Computed values

The complex formed by sulfur incorporated on the nitrogen sublattice and carbon incorporated on the nitrogen sublattice (S_N–C_N) in BN (F-43m) (charge +1, spin 1/2, about Cs symmetry, nucleus: B with 4 N at 1.56 to 1.58 Å, 3.97 Å from the atom with the most spin) was studied in DD-PBE0 on HSE06 geometries, where its ¹¹B Fermi contact term A_iso equals 3.29 MHz, its b(¹¹B) (A∥ = a + 2b) equals 2.09 MHz, its boron-11 quadrupole coupling constant (QCC) equals 0.33 MHz and its atomic spin population (Voronoi partitioning) equals 0.013 electrons.